crystal & system & method & remark & result \\
\hline
Ta-O bond breaking by acid hydrolysis (H3O⁺, aqueous) in the TaO(OH)2-OTaO(OH)2 cluster model of Ta2O5 & 2 extra explicit H2O, [etchant] = 1 M, hydrolysis pathway & PBE0-D3(BJ)/SMD//B3LYP-D4 & this method missed its lab check; includes the metal's uptake of water; the metal may hold too few waters; forms with a further bridge, which can be much lower, were left out & G(reactant complex) − G(separated reactants) at 25 °C -64.7 kJ mol⁻¹ \\
NH4⁺-assisted cleavage by F⁻ of the Si–Ge bond in a SiH(GeH3)2-GeH3 cluster representing SiGe in water & 3 extra explicit H2O, [preassociated etchant] = 1 M, associative mechanism & LC-ωPBE-D3(BJ)/SMD//B3LYP-D4 & this method missed its lab check & G(reactant complex) − G(separated reactants) at 25 °C 28.8 kJ mol⁻¹; relative Gibbs energy of intermediate 1 (adduct, 25 °C, separated reactants = 0) 68.5 kJ mol⁻¹; free energy of intermediate 2, with the bond cleaved and a new group on the centre, relative to the isolated reactants at 25 °C 105.3 kJ mol⁻¹; ΔG(25 °C) for separated reactants → TS3 (H transfer accompanying Si–O formation) 109.6 kJ mol⁻¹; ΔGPC relative to isolated reactants (T = 25 °C) 7.5 kJ mol⁻¹ \\
H3PO4-mediated Si–O bond scission in the SiO2 model cluster Si(OSiH3)(OH)2-OSiH3 in water & microsolvated by 2 extra waters, 1 mol/L etchant, associative route & ωB97M-V/SMD//B3LYP-D4 & this method missed its lab check & G(reactant complex) − G(separated reactants) at 25 °C 20.0 kJ mol⁻¹; ΔG‡(TS1) vs. separated reactants (Si–O formation, 25 °C) 43.7 kJ mol⁻¹; relative Gibbs energy of intermediate 1 (adduct, 25 °C, separated reactants = 0) 40.0 kJ mol⁻¹; free energy of the hydrogen-transfer transition state TS2 with respect to the isolated reactants at 25 °C 67.4 kJ mol⁻¹; relative Gibbs energy of the adduct INT2 (25 °C, separated reactants as zero) 60.0 kJ mol⁻¹; ΔGPC relative to isolated reactants (T = 25 °C) 22.3 kJ mol⁻¹ \\
HBr-mediated Cd–Se bond scission in the CdSe model cluster Cd(OH)(H2O)2-SeH in water & reactants plus 3 explicit H2O, preformed etchant complex conc. 1 M, incoming group attaches to the metal first & LC-ωPBE-D3(BJ)/SMD//B3LYP-D4 & this method missed its lab check; includes the metal's uptake of water; the metal may hold too few waters & G(reactant complex) − G(separated reactants) at 25 °C -69.4 kJ mol⁻¹; ΔG‡(TS1) vs. separated reactants (Cd–Br formation, 25 °C) -62.6 kJ mol⁻¹; free energy at 25 °C of the intermediate with the bond unbroken and a new non-aqua ligand on the metal centre, relative to the isolated reactants -89.5 kJ mol⁻¹; Gibbs energy of the Cd–Se cleavage transition state (TS2) at 25 °C measured from the reactants at infinite separation -39.2 kJ mol⁻¹; ΔGPC relative to isolated reactants (T = 25 °C) -45.7 kJ mol⁻¹ \\
OH⁻-induced splitting of GeH2F-SiH3 (SiGe model cluster) at its Ge–Si bond under aqueous conditions & microsolvated by 3 extra waters, 1 mol/L etchant, associative route & ωB97M-V/C-PCM//B3LYP-D4 & this method missed its lab check & G(reactant complex) − G(separated reactants) at 25 °C 38.4 kJ mol⁻¹; relative Gibbs energy of intermediate 1 (adduct, 25 °C, separated reactants = 0) -16.4 kJ mol⁻¹; free energy of intermediate 2, with the bond cleaved and a new group on the centre, relative to the isolated reactants at 25 °C 73.9 kJ mol⁻¹; G(Int3) − G(separated reactants) at 25 °C (Int3: bond cleaved, new group on the centre) 67.5 kJ mol⁻¹; free energy of the H-transfer transition state TS4 relative to the isolated reactants at 25 °C 69.9 kJ mol⁻¹; ΔGPC relative to isolated reactants (T = 25 °C) -40.4 kJ mol⁻¹ \\
aqueous-phase reaction of HF with SiH(SiH3)2-SiH3 (Si cluster model) that breaks the Si-Si bond & without additional explicit water molecules, etchant 1 mol L⁻¹, direct path (no adduct) & LC-ωPBE-D3(BJ)/SMD//B3LYP-D4 & this method missed its lab check & G(reactant complex) − G(separated reactants) at 25 °C 17.7 kJ mol⁻¹; Gibbs energy of the transition state relative to the separated reactants (Si-F forming, Si-Si breaking and H transfer, 25 °C) 192.4 kJ mol⁻¹; ΔGPC relative to isolated reactants (T = 25 °C) -53.1 kJ mol⁻¹ \\
the aqueous cleavage of the Si-N bond of Si(NH2)2(OH)-NH2 (a cluster model of silicon nitride) by H2F3⁻ & 3 further explicit waters, etchant at 1 mol/L, associative path & DLPNO-CCSD(T)/CBS//B3LYP-D4 plus ωB97M-V/SMD solvation & this method missed its lab check & G(reactant complex) − G(separated reactants) at 25 °C 4.7 kJ mol⁻¹; ΔG‡(TS1) vs. separated reactants (Si–F formation, 25 °C) 16.3 kJ mol⁻¹; relative Gibbs energy of intermediate 1 (adduct, 25 °C, separated reactants = 0) -46.9 kJ mol⁻¹; relative Gibbs energy of the adduct INT2 (25 °C, separated reactants as zero) -45.0 kJ mol⁻¹; Gibbs energy of the Si–N cleavage transition state (TS2) at 25 °C measured from the reactants at infinite separation -27.6 kJ mol⁻¹; ΔGPC relative to isolated reactants (T = 25 °C) -102.5 kJ mol⁻¹ \\
aqueous oxidation of the Si-H bond of Si(OH)-H on an edge of a ten-atom cage cut from silicon and capped with H, as on a (100) face (a cluster model of silicon) by H2O2 with F⁻ & stepwise oxidation mechanism, with 3 additional explicit waters, etchant as a preformed complex at 1 M & ωB97M-V/SMD//B3LYP-D4 & this method missed its lab check & G(reactant complex) − G(separated reactants) at 25 °C 10.0 kJ mol⁻¹; Gibbs free energy of the first transition state (Si-O bond formation and H transfer) relative to the separated reactants at 25 °C 51.3 kJ mol⁻¹; G(adduct intermediate) − G(separated reactants) at 25 °C 45.4 kJ mol⁻¹; ΔG(TS2) vs. separated reactants (O–H formation, Si–H and O–O scission, H transfer, 25 °C) 93.3 kJ mol⁻¹; ΔGPC relative to isolated reactants (T = 25 °C) -436.6 kJ mol⁻¹ \\
Si–N bond cleavage by aqueous OH⁻ in the silicon nitride cluster model Si(OH)3-NH2 & microsolvated by 2 extra waters, 1 mol/L etchant, associative route & DLPNO-CCSD(T)/CBS//B3LYP-D4 plus ωB97M-V/SMD solvation & this method missed its lab check & G(reactant complex) − G(separated reactants) at 25 °C -6.8 kJ mol⁻¹; ΔG‡(TS1) vs. separated reactants (Si–O formation, 25 °C) 41.4 kJ mol⁻¹; relative Gibbs energy of intermediate 1 (adduct, 25 °C, separated reactants = 0) 6.2 kJ mol⁻¹; free energy of the hydrogen-transfer transition state TS2 with respect to the isolated reactants at 25 °C 22.9 kJ mol⁻¹; relative Gibbs energy of the adduct INT2 (25 °C, separated reactants as zero) -0.2 kJ mol⁻¹; ΔG‡ for H transfer via TS3 measured from the separated reactants at 25 °C 4.5 kJ mol⁻¹ \\
the aqueous cleavage of the Si-N bond of Si(NH2)2F-N(SiH3)2 (a cluster model of silicon nitride) by water (helped by NH3) & 3 further explicit waters, etchant at 1 mol/L, associative path & ωB97M-V/C-PCM//B3LYP-D4 & this method missed its lab check & G(reactant complex) − G(separated reactants) at 25 °C 38.5 kJ mol⁻¹; ΔG‡(TS1) vs. separated reactants (Si–O formation, 25 °C) 51.2 kJ mol⁻¹; relative Gibbs energy of intermediate 1 (adduct, 25 °C, separated reactants = 0) 42.2 kJ mol⁻¹; relative Gibbs energy of the adduct INT2 (25 °C, separated reactants as zero) 29.0 kJ mol⁻¹; free energy of adduct intermediate IM3 with respect to the isolated reactants at 25 °C 4.0 kJ mol⁻¹; free energy of the adduct INT4 relative to the isolated reactants at 25 °C 48.3 kJ mol⁻¹ \\
the aqueous cleavage of the Si-N bond of Si(OH)3-NHSiH3 (a cluster model of silicon nitride) by acid hydrolysis with H3O⁺ & 1 further explicit water, etchant at 1 mol/L, associative path & r2SCAN-D4/SMD//B3LYP-D4 & this method missed its lab check; with so few waters the separated reactants lie too high, so the etchant seems too reactive & G(reactant complex) − G(separated reactants) at 25 °C 9.4 kJ mol⁻¹; ΔG‡(TS1) vs. separated reactants (Si–O formation, 25 °C) 21.5 kJ mol⁻¹; G(adduct intermediate) − G(separated reactants) at 25 °C 14.2 kJ mol⁻¹; ΔG(TS2, Si–N cleavage + H transfer) vs. separated reactants at 25 °C 21.1 kJ mol⁻¹; ΔGPC relative to isolated reactants (T = 25 °C) -48.5 kJ mol⁻¹ \\
aqueous etch step in which H2O, aided by ethylenediamine (en), breaks the Si-O bond of the SiO2 model cluster Si(OSiH3)3-OH & microsolvated by 3 extra waters, 1 mol/L etchant, associative route & ωB97M-V/SMD//B3LYP-D4 & this method missed its lab check & G(reactant complex) − G(separated reactants) at 25 °C -6.4 kJ mol⁻¹; Gibbs free energy of the first transition state (Si-O bond formation and H transfer) relative to the separated reactants at 25 °C 44.0 kJ mol⁻¹; relative Gibbs energy of intermediate 1 (adduct, 25 °C, separated reactants = 0) 38.6 kJ mol⁻¹; relative Gibbs energy of the adduct INT2 (25 °C, separated reactants as zero) 19.7 kJ mol⁻¹; ΔG‡ for H transfer via TS3 measured from the separated reactants at 25 °C 42.4 kJ mol⁻¹; free energy of adduct intermediate IM3 with respect to the isolated reactants at 25 °C 39.5 kJ mol⁻¹ \\
silicon–silicon bond cleavage of SiH3–SiH3 by F⁻ in water, modelling silicon & microsolvated by 4 extra waters, 1 mol/L etchant, associative route & DLPNO-CCSD(T)/CBS//B3LYP-D4 plus ωB97M-V/SMD solvation & this method missed its lab check & G(reactant complex) − G(separated reactants) at 25 °C 29.7 kJ mol⁻¹; ΔG‡(TS1) vs. separated reactants (Si–F formation, 25 °C) 71.3 kJ mol⁻¹; relative Gibbs energy of intermediate 1 (adduct, 25 °C, separated reactants = 0) 59.2 kJ mol⁻¹; free energy of intermediate 2, with the bond cleaved and a new group on the centre, relative to the isolated reactants at 25 °C 85.4 kJ mol⁻¹; G(Int3) − G(separated reactants) at 25 °C (Int3: bond cleaved, new group on the centre) 86.9 kJ mol⁻¹; free energy of the H-transfer transition state TS4 relative to the isolated reactants at 25 °C 88.7 kJ mol⁻¹ \\
H3PO4-promoted aqueous-phase hydrolysis of the Si-Ge linkage in the SiH(OH)2-GeH3 cluster representing SiGe & microsolvated by 3 extra waters, 1 mol/L etchant, associative route & PBE0-D3(BJ)/SMD//B3LYP-D4 & this method missed its lab check & G(reactant complex) − G(separated reactants) at 25 °C 14.9 kJ mol⁻¹; relative Gibbs energy of intermediate 1 (adduct, 25 °C, separated reactants = 0) 73.2 kJ mol⁻¹; Gibbs energy of the Si–Ge cleavage transition state (TS2) at 25 °C measured from the reactants at infinite separation 81.2 kJ mol⁻¹; free energy of intermediate 2, with the bond cleaved and a new group on the centre, relative to the isolated reactants at 25 °C 58.1 kJ mol⁻¹; ΔGPC relative to isolated reactants (T = 25 °C) -65.4 kJ mol⁻¹ \\
the aqueous cleavage of the Mo-N bond of MoO2(OH)-NHMoO2OH (a cluster model of the oxidised surface of a nitride of Mo) by OH⁻ & 3 further explicit waters, etchant at 1 mol/L, hydrolysis & PBE0-D3(BJ)/SMD//B3LYP-D4 & this method missed its lab check; includes the metal's uptake of water; the metal may hold too few waters; forms with a further bridge, which can be much lower, were left out & G(reactant complex) − G(separated reactants) at 25 °C -79.1 kJ mol⁻¹; transition-state Gibbs energy with respect to the separated reactants (Mo–N scission, 25 °C) -73.9 kJ mol⁻¹; ΔGPC relative to isolated reactants (T = 25 °C) -142.5 kJ mol⁻¹ \\
HF2⁻-induced Si–Si cleavage of Si(SiH3)(OH)2-SiH3 in water (cluster model for Si) & microsolvated by 6 extra waters, 1 mol/L etchant, associative route & r2SCAN-D4/SMD//B3LYP-D4 & this method missed its lab check & G(reactant complex) − G(separated reactants) at 25 °C 12.1 kJ mol⁻¹; ΔG‡(TS1) vs. separated reactants (Si–F formation, 25 °C) 41.9 kJ mol⁻¹; relative Gibbs energy of intermediate 1 (adduct, 25 °C, separated reactants = 0) 32.3 kJ mol⁻¹; ΔG_TS2 (Si-Si breaking, T = 25 °C, relative to the free reactants) 53.3 kJ mol⁻¹; free energy of intermediate 2, with the bond cleaved and a new group on the centre, relative to the isolated reactants at 25 °C 28.2 kJ mol⁻¹; ΔG‡ for H transfer via TS3 measured from the separated reactants at 25 °C 22.2 kJ mol⁻¹ \\
aqueous scission of the germanium–oxygen bond in Ge(OGeH3)2(OH)-OGeH3 (a molecular model for GeO2) by HF in the presence of H3O⁺ & 3 extra explicit H2O, [preassociated etchant] = 1 M, associative mechanism & ωB97M-V/SMD//B3LYP-D4 & this method missed its lab check & G(reactant complex) − G(separated reactants) at 25 °C 12.9 kJ mol⁻¹; ΔG_TS1 vs. isolated reactants (Ge–F bond making plus 2 H transfers, T = 25 °C) 29.9 kJ mol⁻¹; G(adduct intermediate) − G(separated reactants) at 25 °C -0.9 kJ mol⁻¹; Gibbs energy of the Ge–O cleavage transition state (TS2) at 25 °C measured from the reactants at infinite separation 14.9 kJ mol⁻¹; ΔGPC relative to isolated reactants (T = 25 °C) 5.8 kJ mol⁻¹ \\
aqueous-phase Si–Si bond scission by water (aided by H3PO4) in the Si(SiH3)2F-SiH3 cluster model of Si & microsolvated by 3 extra waters, 1 mol/L etchant, associative route & ωB97M-V/SMD//B3LYP-D4 & this method missed its lab check & G(reactant complex) − G(separated reactants) at 25 °C 10.7 kJ mol⁻¹; ΔG_TS1 vs. isolated reactants (Si–O bond making plus 2 H transfers, T = 25 °C) 87.3 kJ mol⁻¹; relative Gibbs energy of intermediate 1 (adduct, 25 °C, separated reactants = 0) 66.9 kJ mol⁻¹; ΔG_TS2 (Si-Si breaking, T = 25 °C, relative to the free reactants) 112.3 kJ mol⁻¹; free energy of intermediate 2, with the bond cleaved and a new group on the centre, relative to the isolated reactants at 25 °C 108.5 kJ mol⁻¹; ΔG‡ of TS3 (step with 2 H transfers) with respect to the separated reactants at 25 °C 108.6 kJ mol⁻¹ \\
the aqueous cleavage of the Si-N bond of SiF3-NHSiH3 (a cluster model of silicon nitride) by water & 6 further explicit waters, in pure water, associative path & ωB97M-V/SMD//B3LYP-D4 & this method missed its lab check & G(reactant complex) − G(separated reactants) at 25 °C 25.8 kJ mol⁻¹; relative Gibbs energy of intermediate 1 (adduct, 25 °C, separated reactants = 0) 4.0 kJ mol⁻¹; free energy of the hydrogen-transfer transition state TS2 with respect to the isolated reactants at 25 °C 7.1 kJ mol⁻¹; relative Gibbs energy of the adduct INT2 (25 °C, separated reactants as zero) -20.1 kJ mol⁻¹; ΔGPC relative to isolated reactants (T = 25 °C) -45.3 kJ mol⁻¹ \\
aqueous cleavage of the Si-O bond of SiF-O at a corner of the prism Si6O9, on the edge between its two triangles, whose other corners bear H (a cluster model of SiO2) by water & in neat water with 3 additional explicit waters, associative route & ωB97M-V/SMD//B3LYP-D4 & this method missed its lab check & G(reactant complex) − G(separated reactants) at 25 °C 21.3 kJ mol⁻¹; ΔG‡(TS1) vs. separated reactants (Si–O formation, 25 °C) 38.5 kJ mol⁻¹; relative Gibbs energy of intermediate 1 (adduct, 25 °C, separated reactants = 0) 31.5 kJ mol⁻¹; free energy of the hydrogen-transfer transition state TS2 with respect to the isolated reactants at 25 °C 48.6 kJ mol⁻¹; relative Gibbs energy of the adduct INT2 (25 °C, separated reactants as zero) 42.0 kJ mol⁻¹; ΔG‡ of TS3 (step with 2 H transfers) with respect to the separated reactants at 25 °C 60.0 kJ mol⁻¹ \\
neutral hydrolysis in water of the Sn–O bond in the Sn silicate cluster model SnF3–OSi(OH)3 & hydrolysis in pure water, 3 additional explicit water molecules & ωB97M-V/C-PCM//B3LYP-D4 & this method missed its lab check; includes the metal's uptake of water; the metal may hold too few waters; forms with a further bridge, which can be much lower, were left out & G(reactant complex) − G(separated reactants) at 25 °C -135.3 kJ mol⁻¹; transition-state Gibbs energy with respect to the separated reactants (Sn–O scission, 25 °C) -73.7 kJ mol⁻¹; ΔGPC relative to isolated reactants (T = 25 °C) -111.5 kJ mol⁻¹ \\
Si(SiH3)3-H + F⁻ (aqueous Si-H cleavage, Si cluster model) & microsolvated by 4 extra waters, 1 mol/L etchant, associative route & LC-ωPBE-D3(BJ)/SMD//B3LYP-D4 & this method missed its lab check & G(reactant complex) − G(separated reactants) at 25 °C 29.7 kJ mol⁻¹; ΔG‡(TS1) vs. separated reactants (Si–F formation, 25 °C) 68.1 kJ mol⁻¹; G(adduct intermediate) − G(separated reactants) at 25 °C 62.8 kJ mol⁻¹; ΔG(TS2, Si–H cleavage + H transfer) vs. separated reactants at 25 °C 125.1 kJ mol⁻¹; ΔGPC relative to isolated reactants (T = 25 °C) 12.4 kJ mol⁻¹ \\
Si-O bond breaking by acid hydrolysis (H3O⁺, aqueous) in the SiF3-OSiH3 cluster model of SiO2 & microsolvated by 4 extra waters, 1 mol/L etchant, associative route & DLPNO-CCSD(T)/CBS//B3LYP-D4 plus ωB97M-V/SMD solvation & this method missed its lab check; probably too high, as the hydronium must stay beside the bond & G(reactant complex) − G(separated reactants) at 25 °C 31.8 kJ mol⁻¹; ΔG‡(TS1) vs. separated reactants (Si–O formation, 25 °C) 50.1 kJ mol⁻¹; relative Gibbs energy of intermediate 1 (adduct, 25 °C, separated reactants = 0) 44.7 kJ mol⁻¹; G_rel of the 2nd TS (2 H transfers, T = 25 °C, zero at isolated reactants) 66.9 kJ mol⁻¹; relative Gibbs energy of the adduct INT2 (25 °C, separated reactants as zero) 53.6 kJ mol⁻¹; Gibbs free energy of TS3 (Si-O bond cleavage) relative to the separated reactants at 25 °C 56.0 kJ mol⁻¹ \\
HF-mediated Zr–O bond scission in the ZrO2 model cluster Zr(OH)3-OZr(OH)3 in water & microsolvated by 6 extra waters, 1 mol/L etchant, metal binds the entering ligand first & ωB97M-V/SMD//B3LYP-D4 & this method missed its lab check; includes the metal's uptake of water; the metal may hold too few waters; forms with a further bridge, which can be much lower, were left out & G(reactant complex) − G(separated reactants) at 25 °C -113.0 kJ mol⁻¹; ΔG‡(TS1) vs. separated reactants (Zr–F formation, 25 °C) -82.8 kJ mol⁻¹; free-energy difference at 25 °C (first intermediate, with the bond intact and a non-water entering group attached to the metal, minus separated reactants) -138.5 kJ mol⁻¹; G_rel of the 2nd TS (2 H transfers, T = 25 °C, zero at isolated reactants) -108.2 kJ mol⁻¹; ΔG of the second intermediate vs. separated reactants (bond intact, new ligand other than H2O on the metal, 25 °C) -140.1 kJ mol⁻¹; ΔG‡ of TS3 (step with 2 H transfers) with respect to the separated reactants at 25 °C -93.8 kJ mol⁻¹ \\